- Al self-diffusion along the Σ3 (111)[1-10] symmetric tilt grain boundary in fcc Al: RPBE (remark: the same calculation in r2SCAN missed its lab check) aluminum vacancy migration barrier in the [11̄0] direction 0.56 eV, aluminum vacancy migration barrier in the [112̄] direction 0.56 eV, Al self-interstitial Em ∥ [11̄0] 0.10 eV, Al self-interstitial Em ∥ [112̄] 0.10 eV